[HSE] Al3Ga5P2Sb6 [No. 6] (remark: doubtful: it includes the strain energy of another functional's geometry): Ga4PSb3–Al4PSb3 mixing energy (R3m endmembers as reference) = 2.490 meV/atom
[GGA-PBEsol] Al3GaPSb3 [No. 6]: Ga4PSb3–Al4PSb3 mixing energy (R3m endmembers as reference) = 15.20 meV/atom